rev-vdW-DF2 predicts that the transition state of nitrogen in-diffusion at the (111) surface of rhodium (1.8 N atoms/nm², between its most stable site on the surface and that up to 2.15 Å deep) has a N vibrational frequency (lower of two transverse modes, frozen lattice) of 713 cm-1 and a higher of the two N vibrational frequencies perpendicular to the path (host atoms fixed) of 713 cm-1.
rev-vdW-DF2 predicts that the transition state of nitrogen in-diffusion at the Ni–Si-terminated NiSi(111) surface (axes b < a < c, the most weakly bound atom of an adsorbed layer of 5.2 N atoms/nm² (4 per cell), with the others left on the surface, between its most stable site on the surface and that up to 2.15 Å deep) (remark: the layer reconstructs the surface, and other reconstructions may be lower) has a N vibrational frequency (lower of two transverse modes, frozen lattice) of 531 cm-1 and a higher of the two N vibrational frequencies perpendicular to the path (host atoms fixed) of 883 cm-1.
rev-vdW-DF2 predicts that the transition state for diffusion of N into the Si-terminated tetragonal MoSi2(112) surface (1.2 N atoms/nm², between its most stable site on the surface and that up to 2.15 Å deep) has a N vibrational frequency (lower of two transverse modes, frozen lattice) of 287 cm-1 and a higher of the two N vibrational frequencies perpendicular to the path (host atoms fixed) of 759 cm-1.
r2SCAN gives an additional N atom in a-Ta36Si14N50 (in one cell, at the highest saddle of the easiest endless path, with nearby atoms Si 1.66, Ta 2.03, Ta 2.05 Å away) (remark: a learned potential made the glass; no mode is imaginary here, as the unstable one also moves the host) a lowest of the three N vibrational frequencies with host atoms fixed of 189 cm-1, a N local vibrational mode (LVM) frequency (middle of three, fixed host) of 500 cm-1 and a highest of the three normal-mode frequencies of nitrogen in a rigid host of 963 cm-1.
rev-vdW-DF2 predicts that the transition state for diffusion of N into the Al/Ir-terminated IrAl(110) surface (2.0 N atoms/nm², between its most stable site on the surface and that up to 2.15 Å deep) has a N vibrational frequency (lower of two transverse modes, frozen lattice) of 506 cm-1 and a higher of the two N vibrational frequencies perpendicular to the path (host atoms fixed) of 663 cm-1.
rev-vdW-DF2 gives the transition state for diffusion of N into the ferromagnetic Co(0001) surface (2.1 N atoms/nm², between its most stable site up to 2.15 Å deep and that 2.15 to 4.3 Å deep) a N vibrational frequency (lower of two transverse modes, frozen lattice) of 752 cm-1 and a higher of the two N vibrational frequencies perpendicular to the path (host atoms fixed) of 753 cm-1.
rev-vdW-DF2 gives the transition state of nitrogen in-diffusion at the (111) surface of iridium (the most weakly bound atom of an adsorbed layer of 5.2 N atoms/nm² (3 per cell), with the others left on the surface, between its most stable site on the surface and that up to 2.15 Å deep) a N vibrational frequency (lower of two transverse modes, frozen lattice) of 778 cm-1 and a higher of the two N vibrational frequencies perpendicular to the path (host atoms fixed) of 810 cm-1.
rev-vdW-DF2 predicts that an interstitial N atom beneath the Mo(110) surface (the most weakly bound atom of an adsorbed layer of 10.7 N atoms/nm² (6 per cell), with the others left on the surface, most stable site up to 2.15 Å deep) has a lowest of the three vibrational frequencies of N (host atoms fixed) of 462 cm-1, a median of the three nitrogen vibration frequencies in the rigid-lattice approximation of 478 cm-1 and a highest of the three N normal-mode frequencies in a rigid host of 695 cm-1.